Calculated properties

MACE-MPA-0 (machine-learned potential) gives Hf<sub>2</sub>SiGeO<sub>8</sub> (space group Immm, #71) a highest phonon frequency at q = 0 for the cell used in the calculation of 801.8 1/cm.

r2SCAN gives Pb<sub>2</sub>TeS (space group P4/mmm, #123) a highest phonon frequency at q = 0 for the cell used in the calculation of 99.71 1/cm.

PBEsol predicts that B1 AlN has a highest phonon frequency at q = 0 for the cell used in the calculation of 713.4 1/cm.

revPBE gives In<sub>4</sub>SbAs<sub>3</sub> (space group P-43m, #215) (remark: doubtful) a highest phonon frequency at q = 0 for the cell used in the calculation of 184.3 1/cm.